Simulation summary

TiSi in Cmmm by PET-OMat-S (machine-learned potential) => volume 15 Å³/atom
SnSi6C3 in Cm, P = 6 GPa by GFN1-xTB (tight binding) => volume 14 Å³/atom
ordered ZrS0.5Se1.5 in P3m1 by GFN1-xTB (tight binding) (remark: doubtful: it relaxed to a cell whose proportions differ from the given one's by over 8%) => volume 23 Å³/atom
InB5N6 in P3m1 by GGA-PBE => volume 7 Å³/atom